With r2SCAN, we obtain for a (101)-oriented surface of orthorhombic thulium rhodium germanide (TmRhGe) (space group Pnma, no. 62) (remark: on (101), nearest to Rh) an energy of CH4's fragments side by side in r2SCAN of -0.87 eV.